Calculated properties

1. amorphous InGaZnO4 of low density (4.75 g/cm³), O atom (neighbours Ga at 1.86 Å (which has 4 O), Zn at 1.95 Å (4 O), In at 2.09 Å (3 O); 3.37 Å from the defect) at an O vacancy holding one H (charge 0; as H on metal; the missing O was bonded to 2 In and 1 Ga; nearest metals Ga at 1.6 Å, In at 2.3 Å, In at 3.2 Å, Ga at 3.3 Å and In at 3.6 Å): HSE06 on r²SCAN geometries (remark: a learned potential made the glass; this form is never the stable one in HSE06) net s spin on the atom (in its PAW sphere) 0.013 electrons, net p spin on the atom (in its PAW sphere) 0.062 electrons